When Sr2InSn2 [P4/mnc] is calculated with r2SCAN meta-GGA, the number of electrons in occupied 5p states per Sn atom is 3.3 and the mean energy of the filled tin 5p states measured from the Fermi level is -2.06 eV. We ran r2SCAN+rVV10 on orthorhombic CuInZrTeSe2 [Cmcm, #63] and found that its number of electrons in occupied 3d states per Cu atom is 9.7, its mean energy of the filled copper 3d states measured from the Fermi level is -3.17 eV, its number of electrons in occupied 5s states per In atom is 1.8, its mean energy of the filled indium 5s states measured from the Fermi level is -3.93 eV, its number of electrons in occupied 5p states per In atom is 1.1 and its number of electrons in occupied 4d states per Zr atom is 2.8. When LaGdIn6 [P4/mmm] is calculated with r2SCAN meta-GGA, the number of electrons in occupied 5d states per La atom is 2.5, the mean energy of the filled lanthanum 5d states measured from the Fermi level is -2.12 eV, the number of electrons in occupied 4f states per La atom is 0.1, the mean energy of the filled lanthanum 4f states measured from the Fermi level is -1.13 eV, the number of electrons in occupied 5d states per Gd atom is 2.4 and the mean energy of the filled gadolinium 5d states measured from the Fermi level is -2.11 eV. We ran r2SCAN meta-GGA on tetragonal VRhGa2 [P4/mmm, #123] and found that its number of electrons in occupied 4p states per Ga atom is 2.2 and its mean energy of the filled gallium 4p states measured from the Fermi level is -4.15 eV. When monoclinic C15H10KNO5 [P2_1, #4] is calculated with r2SCAN+rVV10, the number of electrons in occupied 3p states per K atom is 6.0, the occupied K 3p band center relative to the valence band maximum is -11.27 eV, the number of electrons in occupied 2p states per C atom is 2.6, the occupied C 2p band center relative to the valence band maximum is -5.08 eV, the number of electrons in occupied 2p states per O atom is 4.7 and the occupied O 2p band center relative to the valence band maximum is -2.94 eV. When Mn3Cr2Si3O12 garnet is calculated with r2SCAN+U, the number of electrons in occupied 3d states per Mn atom is 5.2, the occupied Mn 3d band center relative to the valence band maximum is -2.58 eV, the number of electrons in occupied 3d states per Cr atom is 4.1, the occupied Cr 3d band center relative to the valence band maximum is -2.65 eV, the number of electrons in occupied 3p states per Si atom is 0.9 and the occupied Si 3p band center relative to the valence band maximum is -5.72 eV. We ran r2SCAN+U on orthorhombic Y3MnO7 [C222_1, #20] and found that its number of electrons in occupied 4d states per Y atom is 1.1, its occupied Y 4d band center relative to the valence band maximum is -2.30 eV, its number of electrons in occupied 3d states per Mn atom is 4.8, its occupied Mn 3d band center relative to the valence band maximum is -3.44 eV, its number of electrons in occupied 2p states per O atom is 4.9 and its occupied O 2p band center relative to the valence band maximum is -1.89 eV. We ran r2SCAN meta-GGA on tetragonal Na2SrUS4 [I-4m2, #119] and found that its number of electrons in occupied 6d states per U atom is 2.3, its number of electrons in occupied 5f states per U atom is 2.9, its occupied U 5f band center relative to the valence band maximum is -1.01 eV, its number of electrons in occupied 3p states per S atom is 4.9 and its occupied S 3p band center relative to the valence band maximum is -2.72 eV. We ran r2SCAN+rVV10 on Cs2VTeSe2 [C2/m] and found that its number of electrons in occupied 5p states per Cs atom is 6.0, its occupied Cs 5p band center relative to the valence band maximum is -8.58 eV, its number of electrons in occupied 3d states per V atom is 3.8, its occupied V 3d band center relative to the valence band maximum is -1.97 eV, its number of electrons in occupied 5s states per Te atom is 1.8 and its occupied Te 5s band center relative to the valence band maximum is -10.28 eV. We ran r2SCAN meta-GGA on monoclinic La(OH)2I [P2_1/m, #11] and found that its number of electrons in occupied 5d states per La atom is 1.2, its occupied La 5d band center relative to the valence band maximum is -3.69 eV, its number of electrons in occupied 4f states per La atom is 0.2, its occupied La 4f band center relative to the valence band maximum is -2.81 eV, its number of electrons in occupied 2p states per O atom is 4.9 and its occupied O 2p band center relative to the valence band maximum is -3.87 eV. We ran r2SCAN meta-GGA on half-Heusler TaPtGa and found that its number of electrons in occupied 5d states per Ta atom is 3.8, its occupied Ta 5d band center relative to the valence band maximum is -2.25 eV, its number of electrons in occupied 5d states per Pt atom is 8.7, its occupied Pt 5d band center relative to the valence band maximum is -4.28 eV, its number of electrons in occupied 4s states per Ga atom is 1.2 and its occupied Ga 4s band center relative to the valence band maximum is -6.45 eV. When Hf2ZrSi [Cmcm] is calculated with r2SCAN meta-GGA, the number of electrons in occupied 5d states per Hf atom is 3.0, the mean energy of the filled hafnium 5d states measured from the Fermi level is -1.59 eV, the number of electrons in occupied 4d states per Zr atom is 3.1, the mean energy of the filled zirconium 4d states measured from the Fermi level is -1.37 eV, the number of electrons in occupied 3p states per Si atom is 3.1 and the mean energy of the filled silicon 3p states measured from the Fermi level is -2.79 eV. When La3GaCrS7 [P63] is calculated with r2SCAN meta-GGA, the number of electrons in occupied 5d states per La atom is 1.7, the number of electrons in occupied 4f states per La atom is 0.2, the occupied La 4f band center relative to the valence band maximum is -3.02 eV, the number of electrons in occupied 4s states per Ga atom is 0.9, the occupied Ga 4s band center relative to the valence band maximum is -9.09 eV and the number of electrons in occupied 4p states per Ga atom is 1.6. We ran r2SCAN meta-GGA on orthorhombic Mg6In5Bi [Immm, #71] and found that its number of electrons in occupied 5s states per In atom is 1.5, its mean energy of the filled indium 5s states measured from the Fermi level is -5.36 eV, its number of electrons in occupied 5p states per In atom is 2.7, its mean energy of the filled indium 5p states measured from the Fermi level is -2.98 eV, its number of electrons in occupied 6s states per Bi atom is 1.9 and its mean energy of the filled bismuth 6s states measured from the Fermi level is -11.18 eV. We ran r2SCAN+rVV10 on monoclinic Sr2PbI6 [C2/m, #12] and found that its number of electrons in occupied 6s states per Pb atom is 2.0, its occupied Pb 6s band center relative to the valence band maximum is -6.69 eV, its number of electrons in occupied 6p states per Pb atom is 1.6, its number of electrons in occupied 5p states per I atom is 5.6 and its occupied I 5p band center relative to the valence band maximum is -1.29 eV. We ran r2SCAN meta-GGA on thermessaite (K2Al(SO4)F3) and found that its number of electrons in occupied 3p states per K atom is 6.0, its occupied K 3p band center relative to the valence band maximum is -10.46 eV, its number of electrons in occupied 3p states per Al atom is 0.6, its occupied Al 3p band center relative to the valence band maximum is -5.15 eV, its number of electrons in occupied 3p states per S atom is 1.2 and its occupied S 3p band center relative to the valence band maximum is -5.78 eV. We ran r2SCAN meta-GGA on Zr2CoSn2 [C2/m] and found that its number of electrons in occupied 4d states per Zr atom is 3.1, its mean energy of the filled zirconium 4d states measured from the Fermi level is -1.95 eV, its number of electrons in occupied 3d states per Co atom is 7.9, its mean energy of the filled cobalt 3d states measured from the Fermi level is -2.04 eV, its number of electrons in occupied 5s states per Sn atom is 1.3 and its mean energy of the filled tin 5s states measured from the Fermi level is -8.09 eV. We ran r2SCAN+rVV10 on trigonal Cd5Te4Se [P3m1, #156] and found that its number of electrons in occupied 4d states per Cd atom is 10, its occupied Cd 4d band center relative to the valence band maximum is -8.39 eV, its number of electrons in occupied 5s states per Te atom is 1.9, its occupied Te 5s band center relative to the valence band maximum is -10.85 eV, its number of electrons in occupied 5p states per Te atom is 5.1 and its occupied Te 5p band center relative to the valence band maximum is -2.06 eV. When Y5Fe2Se2 [Cmcm] is calculated with r2SCAN meta-GGA, the number of electrons in occupied 4d states per Y atom is 2.1, the mean energy of the filled yttrium 4d states measured from the Fermi level is -2.02 eV, the number of electrons in occupied 3d states per Fe atom is 6.8, the mean energy of the filled iron 3d states measured from the Fermi level is -2.18 eV, the number of electrons in occupied 4p states per Se atom is 4.7 and the mean energy of the filled selenium 4p states measured from the Fermi level is -4.59 eV. We ran r2SCAN+rVV10 on triclinic C13H14BrNO2S2 [P-1, #2] and found that its number of electrons in occupied 2p states per C atom is 2.7, its occupied C 2p band center relative to the valence band maximum is -5.50 eV, its number of electrons in occupied 1s states per H atom is 0.6, its occupied H 1s band center relative to the valence band maximum is -5.75 eV, its number of electrons in occupied 2p states per O atom is 4.1 and its occupied O 2p band center relative to the valence band maximum is -4.94 eV. We ran r2SCAN meta-GGA on LaCoSiN [P4/nmm] and found that its number of electrons in occupied 3p states per Si atom is 2.4, its mean energy of the filled silicon 3p states measured from the Fermi level is -3.75 eV, its number of electrons in occupied 2p states per N atom is 4.1 and its mean energy of the filled nitrogen 2p states measured from the Fermi level is -3.51 eV. We ran r2SCAN meta-GGA on tetragonal Ti5Mo4Zn [P4/mmm, #123] and found that its number of electrons in occupied 3d states per Ti atom is 2.9, its mean energy of the filled titanium 3d states measured from the Fermi level is -1.45 eV, its number of electrons in occupied 4d states per Mo atom is 5.5, its mean energy of the filled molybdenum 4d states measured from the Fermi level is -1.72 eV, its number of electrons in occupied 3d states per Zn atom is 9.9 and its mean energy of the filled zinc 3d states measured from the Fermi level is -7.20 eV. When monoclinic RbAcTiSe4 [P2_1/m, #11] is calculated with r2SCAN+rVV10, the number of electrons in occupied 4p states per Rb atom is 6.0, the occupied Rb 4p band center relative to the valence band maximum is -10.19 eV, the number of electrons in occupied 6d states per Ac atom is 1.8, the number of electrons in occupied 5f states per Ac atom is 0.5, the occupied Ac 5f band center relative to the valence band maximum is -2.85 eV and the number of electrons in occupied 3d states per Ti atom is 2.7. We ran r2SCAN meta-GGA on rhombohedral Ba2ZnSbO6 [R-3m, #166] and found that its number of electrons in occupied 5p states per Sb atom is 1.1, its occupied Sb 5p band center relative to the valence band maximum is -4.00 eV, its number of electrons in occupied 2p states per O atom is 5.2 and its occupied O 2p band center relative to the valence band maximum is -1.81 eV. We ran r2SCAN meta-GGA on TiTcCoSn [F-43m] and found that its number of electrons in occupied 3d states per Ti atom is 2.8, its occupied Ti 3d band center relative to the valence band maximum is -2.45 eV, its number of electrons in occupied 4d states per Tc atom is 6.5, its occupied Tc 4d band center relative to the valence band maximum is -2.36 eV, its number of electrons in occupied 3d states per Co atom is 8.0 and its occupied Co 3d band center relative to the valence band maximum is -2.18 eV. When La4Pt3Au [Pmm2] is calculated with r2SCAN meta-GGA, the number of electrons in occupied 5d states per La atom is 2.1, the mean energy of the filled lanthanum 5d states measured from the Fermi level is -2.56 eV, the number of electrons in occupied 4f states per La atom is 0.2, the mean energy of the filled lanthanum 4f states measured from the Fermi level is -2.42 eV, the number of electrons in occupied 5d states per Pt atom is 8.9 and the mean energy of the filled platinum 5d states measured from the Fermi level is -3.32 eV. We ran r2SCAN+rVV10 on orthorhombic CsK2LiI4 [Cmcm, #63] and found that its number of electrons in occupied 5p states per Cs atom is 6.0, its occupied Cs 5p band center relative to the valence band maximum is -7.18 eV, its number of electrons in occupied 3p states per K atom is 6.0, its occupied K 3p band center relative to the valence band maximum is -12.27 eV, its number of electrons in occupied 5p states per I atom is 5.7 and its occupied I 5p band center relative to the valence band maximum is -0.75 eV. We ran r2SCAN+rVV10 on orthorhombic RbTl2AgBr4 [Cmcm, #63] and found that its number of electrons in occupied 4p states per Rb atom is 6.0, its occupied Rb 4p band center relative to the valence band maximum is -10.27 eV, its number of electrons in occupied 6s states per Tl atom is 2.0, its occupied Tl 6s band center relative to the valence band maximum is -3.79 eV, its number of electrons in occupied 6p states per Tl atom is 0.9 and its number of electrons in occupied 4d states per Ag atom is 9.9. We ran r2SCAN+rVV10 on orthorhombic Ba2BeNpSe5 [Cmc2_1, #36] and found that its number of electrons in occupied 5p states per Ba atom is 6.0, its occupied Ba 5p band center relative to the valence band maximum is -12.15 eV, its number of electrons in occupied 6d states per Np atom is 2.3, its number of electrons in occupied 5f states per Np atom is 4.0, its occupied Np 5f band center relative to the valence band maximum is -0.76 eV and its number of electrons in occupied 4p states per Se atom is 4.8. We ran r2SCAN meta-GGA on TaGa2Al [I-4m2] and found that its number of electrons in occupied 3p states per Al atom is 2.0 and its mean energy of the filled aluminum 3p states measured from the Fermi level is -4.75 eV. We ran r2SCAN+rVV10 on orthorhombic Cs2PbBi [Pbcm, #57] and found that its number of electrons in occupied 5p states per Cs atom is 6.0, its mean energy of the filled cesium 5p states measured from the Fermi level is -10.54 eV, its number of electrons in occupied 6s states per Pb atom is 1.8, its mean energy of the filled lead 6s states measured from the Fermi level is -8.55 eV, its number of electrons in occupied 6p states per Pb atom is 2.6 and its mean energy of the filled lead 6p states measured from the Fermi level is -2.29 eV. When orthorhombic Nb12Ga3Si [Pmmm, #47] is calculated with r2SCAN meta-GGA, the number of electrons in occupied 4d states per Nb atom is 4.3, the mean energy of the filled niobium 4d states measured from the Fermi level is -1.92 eV, the number of electrons in occupied 4s states per Ga atom is 1.0, the mean energy of the filled gallium 4s states measured from the Fermi level is -7.07 eV, the number of electrons in occupied 4p states per Ga atom is 2.3 and the mean energy of the filled gallium 4p states measured from the Fermi level is -2.65 eV.